Formula, Symmetry, System, Method, Theoretical energy gap [eV]
ordered WS1.5Se0.5, "P3m1, #156", -, r2SCAN+rVV10, 0.98
In2Ga2P3As, "Pm, #6", -, GW (G0W0@PBE), 0.86
Sr2Ti2As2OF2, "I4/mmm, #139", -, r2SCAN+rVV10, 0.00
Ca3Ga3Si2SbO14, "P321, #150", -, M06-2X, 8.71
HfSnO4, I-4m2, -, DSH, 6.17
C6H15Cl3CuN2O, "Pna21, #33", at 1.5 GPa, HSE06+D3(BJ), 3.26
Zr6MoCu, "Pmmm, #47", -, HSE06 hybrid DFT, 0.00
CdPb4S5, I4/mmm, -, HSE06 hybrid DFT, 1.22
BeMnTe2, "I-42d, #122", -, PBEsol+U+SOC, 1.86
Na2AgAuSe2, "P-6m2, #187", on the lattice of Na2AgAuTe2, HSE12s, 0.00
TlCu3Se2, "C2/m, #12", +3% biaxial strain in the (001) plane, TASK, 0.96
Zn3Se2Te, "I-4m2, #119", +1% uniaxial strain along [100], HSE06 hybrid DFT, 1.99
W3S2Se4, "P3m1, #156", -, TASK, 0.68
In2GaAlSb2As2, "Cm, #8", +1.6% uniaxial strain along [001], GGA-PBEsol, 0.00
Co3Ga, "Cmcm, #63", no spin, HSE06 hybrid DFT, 0.00
Ca3Ga2O6, I4/mmm, -2% uniaxial strain along [100], r2SCAN meta-GGA, 2.21